formula, space group, case, method, volume [Å³ per atom]
TaMoS₄, Cm, (100) plane strained biaxially by -1.5%, PBE+D3(BJ), 17
In5P4As, R3m, -, PBE, 27